First-principles data

We ran DFT (r2SCAN) on Sn₃Pt₂ (P6₃/mmc, hexagonal) and found that its Tc with μ* = 0.10 is 0.46 K and its Tc with μ* = 0.16 is 0.00 K.

When Ni₂SrP₄ (Fddd, orthorhombic) is calculated with DFT (r2SCAN), the Tc with μ* = 0.10 is 0.11 K and the Tc with μ* = 0.16 is 0.00 K.

When SnPt₅P (P4/mmm, tetragonal) is calculated with PBEsol + SOC, the Tc with μ* = 0.10 is 0.59 K and the Tc with μ* = 0.16 is 0.13 K.

When PdHf₂Sb₃ (P4̄m2, tetragonal) is calculated with PBEsol + SOC, the Tc with μ* = 0.10 is 1.8 K and the Tc with μ* = 0.16 is 0.61 K.

We ran PBEsol + SOC on Sn₂Al₂Sr₂Ba (Immm, orthorhombic) and found that its Tc with μ* = 0.10 is 0.00 K and its Tc with μ* = 0.16 is 0.00 K.

We ran DFT (r2SCAN) on La₅AsTe₄ (I4/mmm, tetragonal) and found that its Tc with μ* = 0.10 is 0.26 K and its Tc with μ* = 0.16 is 0.00 K.

We ran DFT (r2SCAN) on IrBa₂O₃ (Immm, orthorhombic) and found that its Tc with μ* = 0.10 is 0.00 K and its Tc with μ* = 0.16 is 0.00 K.

When PtSrSb (P6̄m2, hexagonal) is calculated with DFT (r2SCAN), the Tc with μ* = 0.10 is 1.3 K and the Tc with μ* = 0.16 is 0.42 K.

We ran DFT (r2SCAN) on Sc3Sb2Te (Immm) and found that its Tc with μ* = 0.10 is 0.00 K and its Tc with μ* = 0.16 is 0.00 K.

We ran DFT (r2SCAN) on HfCu2P2 (P-3m1) and found that its Tc with μ* = 0.10 is 0.00 K and its Tc with μ* = 0.16 is 0.00 K.

We ran DFT (r2SCAN) on D023-Ga₃Zr and found that its Tc with μ* = 0.10 is 0.00 K and its Tc with μ* = 0.16 is 0.00 K.

When Pd₂CaAs₂ (I4/mmm, tetragonal) is calculated with DFT (r2SCAN), the Tc with μ* = 0.10 is 1.8 K and the Tc with μ* = 0.16 is 0.73 K.

When Zr₂HfN (Cmc2₁, orthorhombic) is calculated with PBEsol + SOC, the Tc with μ* = 0.10 is 0.50 K and the Tc with μ* = 0.16 is 0.00 K.

When SrRh2B2 (Fddd) is calculated with DFT (r2SCAN), the Tc with μ* = 0.10 is 0.00 K and the Tc with μ* = 0.16 is 0.00 K.

When Rh₄Zr₃ (R3̄, rhombohedral) is calculated with DFT (r2SCAN), the Tc with μ* = 0.10 is 4.0 K and the Tc with μ* = 0.16 is 2.3 K.

We ran DFT (r2SCAN) on AgSr (Pnma, orthorhombic) and found that its Tc with μ* = 0.10 is 0.00 K and its Tc with μ* = 0.16 is 0.00 K.

When InPdSr (Pnma, orthorhombic) is calculated with DFT (r2SCAN), the Tc with μ* = 0.10 is 0.00 K and the Tc with μ* = 0.16 is 0.00 K.

We ran DFT (r2SCAN) on Ru₂LaSrGe₂ (P4mm, tetragonal) and found that its Tc with μ* = 0.10 is 0.53 K and its Tc with μ* = 0.16 is 0.00 K.

When ZrSb (P213) is calculated with PBEsol + SOC, the Tc with μ* = 0.10 is 0.00 K and the Tc with μ* = 0.16 is 0.00 K.

We ran DFT (r2SCAN) on Rh₃YC (Pm3̄m, cubic) and found that its Tc with μ* = 0.10 is 0.00 K and its Tc with μ* = 0.16 is 0.00 K.

We ran DFT (r2SCAN) on Mo₃W (P2/m, monoclinic) and found that its Tc with μ* = 0.10 is 0.65 K and its Tc with μ* = 0.16 is 0.00 K.

When In₂IrBa (Cmcm, orthorhombic) is calculated with PBEsol + SOC, the Tc with μ* = 0.10 is 0.57 K and the Tc with μ* = 0.16 is 0.10 K.

When Ti7SiN8 (Fm-3m) is calculated with DFT (r2SCAN), the Tc with μ* = 0.10 is 16 K and the Tc with μ* = 0.16 is 9.4 K.

When CoSrB (P4/nmm, tetragonal) is calculated with DFT (r2SCAN), the Tc with μ* = 0.10 is 0.00 K and the Tc with μ* = 0.16 is 0.00 K.

When C15 BiAu₂ is calculated with PBEsol + SOC, the Tc with μ* = 0.10 is 1.0 K and the Tc with μ* = 0.16 is 0.40 K.

We ran PBEsol + SOC on InPt₅As (P4/mmm, tetragonal) and found that its Tc with μ* = 0.10 is 0.00 K and its Tc with μ* = 0.16 is 0.00 K.

When AuMg₂Sr (Cmcm, orthorhombic) is calculated with PBEsol + SOC, the Tc with μ* = 0.10 is 0.00 K and the Tc with μ* = 0.16 is 0.00 K.

We ran DFT (r2SCAN) on BaIrCuAl5 (Imm2) and found that its Tc with μ* = 0.10 is 0.12 K and its Tc with μ* = 0.16 is 0.00 K.

We ran DFT (r2SCAN) on Pd₂LaGe₂ (I4/mmm, tetragonal) and found that its Tc with μ* = 0.10 is 3.0 K and its Tc with μ* = 0.16 is 1.5 K.

When SnAgLi₂ (F4̄3m, cubic) is calculated with DFT (r2SCAN), the Tc with μ* = 0.10 is 0.26 K and the Tc with μ* = 0.16 is 0.00 K.

When La2MgNi2 (P4/mbm) is calculated with DFT (r2SCAN), the Tc with μ* = 0.10 is 2.8 K and the Tc with μ* = 0.16 is 1.3 K.

When GaNi₂YSi (P4/nmm, tetragonal) is calculated with DFT (r2SCAN), the Tc with μ* = 0.10 is 1.0 K and the Tc with μ* = 0.16 is 0.19 K.